Calculated properties

1. bilayer of α-In2Se3-type Al2Te3 (fourfold side up) on α-In2Se3-type Al2Te3 (fourfold side down) in AbBcA AbCcA stacking, stacking notation starts at the bottom, capitals mark anions: r2SCAN+rVV10 (remark: not checked against measurements) energy relative to AbBcA BcAaB stacking 90.33 meV per unit cell, vdW gap d_vdW (atomic plane to atomic plane) 4.304 Å
2. shorted FeCAP made of (001)-oriented Pca21 Hf₀.₅Zr₀.₅O₂ and (111)-oriented, titanium-terminated TiN electrodes, 8 cation planes thick, ordered alloy, rock-salt TiN strained to fit the film, abrupt single-domain model, polarization counted from cubic fluorite, polarized from bottom to top, with one added O atom in the top electrode, one per 79 Å², neutral cell, planes counted from the interface that the polarization points away from: r2SCAN+rVV10 (remark: not checked against measurements; an electrode reconstructed; the defect may be spread over several sites; the film became distorted at an interface) band shift due to the defect at cation plane 7, relative to EF 0.00 eV, band shift due to the defect at cation plane 8, relative to EF -0.03 eV
3. HfO₂ (polar orthorhombic Pca2₁) doped with Ca on 6.25% of the cation sublattice and charge-balanced by vacancies on 3.12% of O sites, uniform switching through the tetragonal structure, (111) film, ε_biax = 0%, one quasirandom Hf₃₀Ca₂O₆₂ cell: HSE06 on r2SCAN+rVV10 geometries (remark: the tetragonal structure is distorted) calculated electronic band gap (at the transition state) 5.38 eV
4. diamond cubic Si, complex formed by a substitutional Zn dopant and Co in an interstitial position (Zn_Si–Coᵢ), charge -1, spin 1, about C3v symmetry, nucleus: Si with 4 Si at 2.35 to 2.36 Å, 4.53 Å from the atom with the most spin, mean of 3 alike: DFT-HSE06 (remark: the isotropic part lacks core polarization) isotropic part of the ²⁹Si hyperfine tensor -4.10 MHz, anisotropic ²⁹Si hyperfine constant b (A∥ = a + 2b) -0.41 MHz
5. initially bare Rh(100), after adsorbing 10.5 H per nm², removal of one surface atom as Rh(g), 1.15 nm² cell: rev-vdW-DF2//r2SCAN+rVV10 (remark: not checked against measurements; an upper bound; r2SCAN+rVV10's magnetism here may be an artefact) energy of removal at the most favourable site found, using surface ligands where any are needed 6.83 eV
6. beta-CSi, N in an interstitial position (Nᵢ), q = +1, S = 2/2, without phonon–carrier scattering, n_def = 1×10²⁰ cm⁻³: r2SCAN + T-matrix and Boltzmann transport (remark: this method missed its lab check on dopants that give free carriers; the defect's scattering is probably a little low; leaves out scattering by the defect's spin or reorientation) mean inverse phonon lifetime at 2 THz from defect-induced force-constant changes alone 0.18 ns⁻¹, mean inverse phonon lifetime at 3 THz from defect-induced force-constant changes alone 1.1 ns⁻¹, mean inverse phonon lifetime at 4 THz from defect-induced force-constant changes alone 4.7 ns⁻¹, mean inverse phonon lifetime at 6 THz from defect-induced force-constant changes alone 58 ns⁻¹, mean inverse phonon lifetime at 8 THz from defect-induced force-constant changes alone 96 ns⁻¹, mean inverse phonon lifetime at 12 THz from defect-induced force-constant changes alone 43 ns⁻¹
7. single Ru adatom at a close-packed step on vicinal Nb(110): transition-state theory on PBEsol (remark: the same calculation in r2SCAN+rVV10 missed its lab check on barriers; the adatom is metastable, as it's lower once it enters or rearranges the surface) single-path rate of terrace migration by hopping at 25 °C 41000 s⁻¹, single-path rate of terrace migration by hopping at 100 °C 1.4e+06 s⁻¹, single-path rate of terrace migration by hopping at 250 °C 7.4e+07 s⁻¹, single-path rate of terrace migration by hopping at 400 °C 6.8e+08 s⁻¹
8. amorphous indium-gallium oxide (2:1 In:Ga), In atom (bonded to 6 O; 3.30 Å from the defect) at an O vacancy (charge +2; the missing O was bonded to 3 Ga; nearest metals Ga at 2.2 Å, Ga at 2.5 Å, Ga at 2.6 Å, Ga at 2.8 Å and Ga at 3.1 Å): DFT-r2SCAN (remark: such values missed their lab check, which had only other elements; a learned potential made the glass; the structure isn't a minimum in HSE06; the sign means little, as η is near 1) QCC C_Q for In-115 155 MHz, ηQ 1
9. Si₃Ge (P-4m2) with a substitutional Sn concentration of 3.8×10²⁰/cm³ (1.04% of Si lattice sites), ordered alloy, charge-neutral dopants repeated periodically, Si_2Ge_2-coordinated site, cell at the pristine-host r2SCAN lattice, site symmetry mm2 (C2v), spin-orbit omitted: LAK on r2SCAN geometries (remark: not checked against measurements; another form is close in energy, and other methods may prefer it) number of free carriers each dopant contributes to the host bands 0.00
10. V_O–N complex near the a-HfO₂/a-SiO₂ interface, 1.2 Å into the a-HfO₂ from interface 1: DFT-r2SCAN (remark: one site in one model; a nearby site is lower; a lower state of another sort isn't counted; a lower structure may be missing; includes a wider rearrangement of the stack; not checked against measurements) E_bind of N (isolated-atom reference, positive = stable against loss of the atom), same charge +2 with and without the atom 2.89 eV
11. bond scission in AlH(CH₃)₂* forming Al(CH₃)₂* + H* on Al-terminated θ-CuAl₂(001) after preadsorption of 6.8 I atoms nm⁻², 1.46 nm² surface supercell: r2SCAN+rVV10//rev-vdW-DF2 (remark: the same calculation in rev-vdW-DF2 missed its lab check on clean surfaces' barriers; the surface itself rearranges; the layer rearranges into a higher form than its reference, and a lower one may exist; any barrier to entering the layer is left out) ETS relative to the gas-phase reactant -0.30 eV
12. Hf–O bond cleavage of the Hf(OH)₃–OZr(OH)₃ cluster (a doped/mixed HfO₂ model) by HF₂⁻ in water, with 3 extra explicit water molecules and 1 M etchant, route where the new group first attaches to the metal: ωB97M-V/SMD//B3LYP-D4 (remark: this method missed its lab check; includes the metal's uptake of water; the metal may hold too few waters; forms with a further bridge, which can be much lower, were left out) ΔEel(separated reactants → product complex) -226.0 kJ mol⁻¹
13. bixbyite In₂O₃, complex formed by Si at the In position and an O self-interstitial (Si_In–Oᵢ), charge -1, C1 symmetry, local vibrational mode: the 3rd highest of 6 found about its light atoms, mainly a stretch of O-Si: RPBE at r2SCAN's lattice (remark: its lab check passed, but had no case like this; further local modes may be missing) mode frequency (harmonic) 871 cm⁻¹
14. antipolar Pbca phase of Hf₀.₅Zr₀.₅O₂ with Sr substituted on 6.25% of the cation sites and 3.12% of the O sites vacant for charge compensation, epitaxial constraint: polar phase (001), biaxial strain +2%, orientation of lowest energy for this phase, 1 SQS, Hf₁₅Zr₁₅Sr₂O₆₂: DFT-PBEsol (remark: not checked against measurements) energy relative to the polar o-phase (Pca2_1) film -33.8 meV per formula unit
15. one adsorbed N atom on an Mo(100) substrate: DFT-PBEsol (remark: not checked against measurements) atomic adsorption energy with respect to the isolated atom (negative means binding) -8.198 eV
16. H₃PO₄-mediated Zr–O bond scission in the ZrO₂ model cluster Zr(OH)₃-OZr(OH)₃ in water, with 4 extra explicit water molecules and 1 M etchant, route where the new group first attaches to the metal: PBE0-D3(BJ)/SMD//B3LYP-D4 (remark: this method missed its lab check; includes the metal's uptake of water; the metal may hold too few waters; forms with a further bridge, which can be much lower, were left out) free energy of the pre-reaction complex with respect to the isolated reactants at 25 °C -97.5 kJ mol⁻¹, ΔG_TS1 relative to the sum of the isolated reactants (Zr–O bond making, T = 25 °C) -63.7 kJ mol⁻¹, free-energy difference at 25 °C (first intermediate, with the bond intact and a non-water entering group attached to the metal, minus separated reactants) -105.3 kJ mol⁻¹, free energy of intermediate 2, with the bond unbroken and a new non-aqua ligand on the metal centre, relative to the isolated reactants at 25 °C -82.6 kJ mol⁻¹, G_rel of the 3rd TS (Zr-O bond-breaking step, T = 25 °C, zero at isolated reactants) -57.7 kJ mol⁻¹, ΔG(separated reactants → product complex) at 25 °C -86.8 kJ mol⁻¹